Computed values

PET-OMat-S (machine-learned potential) predicts that monoclinic Ga$_2$InY$_3$La$_3$Ge$_3$ (C2) (+3% (001) biaxial strain) has a lowest optical phonon frequency at Γ (imaginary shown as negative) of 62.76 cm-1.
HSE06 gives rhombohedral AlIn$_3$PAs$_3$ (R3m) (uniaxially strained by -1.5% along [1-100]) a lowest optical phonon frequency at Γ (imaginary shown as negative) of 39.43 cm-1.
WC predicts that trigonal ZnSrLiF$_6$ (P312) (+1.5% (0001) biaxial strain) has a lowest optical phonon frequency at Γ (imaginary shown as negative) of 67.96 cm-1.
optB88-vdW predicts that 3R-WS$_2$ (uniaxially strained by -0.8% along [1-100]) has a lowest optical phonon frequency at Γ (imaginary shown as negative) of 289.2 cm-1.
optPBE-vdW gives tetragonal Al$_4$AsS$_3$ (I4/mmm) a lowest optical phonon frequency at Γ (imaginary shown as negative) of 46.49 cm-1.
r²SCAN predicts that CsAcSe2 (P63/mmc) (+1.6% biaxial strain in the (11-20) plane, other dimensions held) has a lowest optical phonon frequency at Γ (imaginary shown as negative) of 22.89 cm-1, an average high-frequency dielectric constant of 4.392 and a directionally averaged long-wavelength refractive index of 2.096.
LDA gives cubic IrRuZrSc (F-43m) a lowest optical phonon frequency at Γ (imaginary shown as negative) of 165.9 cm-1.
PET-OMAD-S+D3(BJ) (machine-learned potential) gives rhombohedral In$_2$MgSe$_4$ (R-3m) a lowest optical phonon frequency at Γ (imaginary shown as negative) of 28.94 cm-1.
PET-OMAD-S (machine-learned potential) predicts that tetragonal Ga$_5$FeHf (P4/mmm) (uniaxial [100] strain of -3.6%, laterally clamped) has a lowest optical phonon frequency at Γ (imaginary shown as negative) of 87.44 cm-1.
rVV10 predicts that monoclinic HfTeS$_4$ (C2/m) has a lowest optical phonon frequency at Γ (imaginary shown as negative) of 37.63 cm-1.
r²SCAN predicts that Mn2CdGe (I4mm) (remark: doubtful: the cells may be in different spin or electronic states, so their differences needn't come from the stated change) has a lowest optical phonon frequency at Γ (imaginary shown as negative) of 76.26 cm-1.
GGA-PBEsol gives tetragonal Zn$_2$ZrCd (P4/mmm) a lowest optical phonon frequency at Γ (imaginary shown as negative) of 90.35 cm-1.
r²SCAN predicts that rhombohedral AlGa$_3$BAs$_5$ (R3m) (in the Ga$_3$AlBP$_5$ lattice) has a lowest optical phonon frequency at Γ (imaginary shown as negative) of 42.44 cm-1.
Stillinger-Weber (force field) predicts that orthorhombic ordered CdS$_{0.5}$Te$_{0.5}$ (Pmn2$_1$) (P = 2 GPa) has a lowest optical phonon frequency at Γ (imaginary shown as negative) of 58.89 cm-1.
HSE06 gives tetragonal BiCa$_4$Te$_2$Br (I4/mmm) (P = 2 GPa) a lowest optical phonon frequency at Γ (imaginary shown as negative) of 50.75 cm-1.
HSE06 predicts that W2Mo (Cmmm) has a lowest optical phonon frequency at Γ (imaginary shown as negative) of 127.2 cm-1.
r²SCAN predicts that tetragonal SnMgBa$_4$ (P4/mmm) has a lowest optical phonon frequency at Γ (imaginary shown as negative) of 23.32 cm-1.
r²SCAN predicts that monoclinic GaAl$_2$In$_3$Sb$_6$ (C2/m) has a lowest optical phonon frequency at Γ (imaginary shown as negative) of 52.58 cm-1.
MACE-MPA-0 (machine-learned potential) gives orthorhombic CoMo (Pmma) a lowest optical phonon frequency at Γ (imaginary shown as negative) of 62.40 cm-1.
GGA-PBEsol predicts that CsTiO6Cl (P312) (-1.2% biaxial strain in the (0001) plane) has a lowest optical phonon frequency at Γ (imaginary shown as negative) of -40.24 cm-1, an average high-frequency dielectric constant of 3.966, a directionally averaged long-wavelength refractive index of 1.991 and a Δn (n$_e$ − n$_o$) of -0.446.
LDA gives cubic CdNaCl$_3$ (Pm-3m) a lowest optical phonon frequency at Γ (imaginary shown as negative) of -95.62 cm-1.
GGA-PBEsol gives B3PAsSb (P3m1) (at 8 GPa) a lowest optical phonon frequency at Γ (imaginary shown as negative) of 99.81 cm-1, an isotropic average of the lattice thermal conductivity tensor at room temperature of 241.3 W m⁻¹ K⁻¹, a phonon thermal conductivity perpendicular to the c-axis at room temperature of 297.4 W m⁻¹ K⁻¹, a κ$_L$,c(300 K) of 128.9 W m⁻¹ K⁻¹ and a direction-averaged lattice contribution to the thermal conductivity at room temperature with every element isotopically pure of 282.3 W m⁻¹ K⁻¹.
HSE12s predicts that cubic Ir$_4$YMg (F-43m) has a lowest optical phonon frequency at Γ (imaginary shown as negative) of -42.06 cm-1.
GGA-PBEsol predicts that orthorhombic Mg$_6$CdZn$_2$W$_3$ (Fmmm) has a lowest optical phonon frequency at Γ (imaginary shown as negative) of 26.46 cm-1.
HSE06 predicts that tetragonal IrCrTa$_2$ (P4/mmm) (-1.2% (001) biaxial strain) has a lowest optical phonon frequency at Γ (imaginary shown as negative) of 113.1 cm-1.
rev-vdW-DF2 gives 2H-MoTe2 (P63/mmc) (-0.5% uniaxial strain along [11-20]) a lowest optical phonon frequency at Γ (imaginary shown as negative) of 24.85 cm-1.
GGA-PBEsol predicts that orthorhombic Cu$_2$GeS$_3$ (Imm2) (uniaxially strained by -1.5% along [010]) has a lowest optical phonon frequency at Γ (imaginary shown as negative) of 67.90 cm-1.
HSE06 gives tetragonal ordered Sn$_{0.75}$Ge$_{0.25}$O$_2$ (P-4m2) (P = 2.5 GPa) a lowest optical phonon frequency at Γ (imaginary shown as negative) of 55.23 cm-1.
HSE06 gives hexagonal InTi$_2$N (P6$_3$/mmc) a lowest optical phonon frequency at Γ (imaginary shown as negative) of 65.59 cm-1.
HSE06+D3 predicts that trigonal InSiTe$_3$ (P-31m) has a lowest optical phonon frequency at Γ (imaginary shown as negative) of 33.03 cm-1.
r²SCAN gives cubic Ag$_3$SO$_4$F (P-43m) (P = 16 GPa) a lowest optical phonon frequency at Γ (imaginary shown as negative) of -71.62 cm-1.
HSE06 predicts that TaNb2W3 (Amm2) has a lowest optical phonon frequency at Γ (imaginary shown as negative) of 149.1 cm-1.